Calculations on HgSb2 in P-3m1 with HSE06 with spin-orbit coupling yield a HSE06 energy gap without minus with spin-orbit interaction of 0.00 eV.
With r2SCAN meta-GGA, we obtain for a (12-32)-oriented surface of Mg3WO6 in R-3 a surface energy σ of 1.2 J/m².
With r2SCAN meta-GGA, we obtain for a (001)-oriented surface of Fe5Co in Cmmm a surface energy σ of 2.6 J/m².
With a learned potential, in random cells that it relaxed and DFT didn't, we obtain for chalcopyrite ZnGeP2 in I-42d (pair: Ge Zn) a MLIP ordering energy (MLIP-relaxed cells, no DFT relaxation) of 107 meV/atom.
With r2SCAN meta-GGA, we obtain for a (012)-oriented surface of monoclinic double perovskite Sr2MnTeO6 (remark: may be polar) a surface energy σ of 1.1 J/m².
Calculations on Y6TeO12 in R-3 with Boltzmann equation in r2SCAN yield a proportion of κL due to wave-like phonon tunnelling at room temperature (Boltzmann equation, r2SCAN) of 7.00 %, an anisotropy factor κ_lat(max)/κ_lat(min) at room temperature from the BTE with the r2SCAN meta-GGA of 1.30, a lattice thermal conductivity along the least conductive direction at room temperature (BTE, r2SCAN) of 5.83 W/m·K, a mean relative spectral width of the phonon modes at room temperature from Boltzmann transport theory at the r²SCAN level of 1.70 % and a r2SCAN direction-averaged lattice thermal conductivity κL at room temperature of 6.41 W/m·K.
Calculations on Sb4Te2Se in R-3m with r2SCAN+D4 yield a bulk modulus B0 of 29 GPa.
Calculations on Cd2ZnSe2S in Cmc2_1 with HSE06 hybrid DFT yield a computed smallest direct gap of 1.98 eV and a computed band gap with SOC of 1.90 eV.